Simulation summary

With hybrid DFT (HSE06), we obtain for a defect pair of a substitutional fluorine impurity at the oxygen site and a substitutional carbon impurity at the oxygen site in m-HfO2 (charge +2, spin 1/2, on the O site with 3 Hf at a mean 2.08 Å and the O site with 3 Hf at a mean 2.08 Å, about C1 symmetry, nucleus: O with 3 Hf at 2.05 to 2.13 Å, 2.77 Å from the atom with the most spin) an isotropic part of the ¹⁷O hyperfine tensor of -6.28 MHz, an anisotropic ¹⁷O hyperfine coupling constant b (A∥ = a + 2b) of -3.47 MHz, a Voronoi atomic spin population ρ of 0.026 electrons, a local s-channel spin population (PAW-sphere projection) of 0.001 electrons and a N_p↑ − N_p↓ in the atom's PAW sphere of 0.016 electrons.

Calculations on a substitutional arsenic impurity at the silicon site in quartz (SiO2) (P3_221, No. 154) (charge 0, spin 1/2, about C2 symmetry, nucleus: O with 2 Si at 1.61 to 1.62 Å, 4.17 Å from the atom with the most spin, mean of 2 alike) with PBEsol on HSE06 geometries (remark: this charge is never the stable one) yield an isotropic part of the ¹⁷O hyperfine tensor of -3.59 MHz, an anisotropic ¹⁷O hyperfine coupling constant b (A∥ = a + 2b) of -3.22 MHz, an eQV_zz/h at the ¹⁷O nucleus of -4.69 MHz and a Voronoi atomic spin population ρ of 0.018 electrons.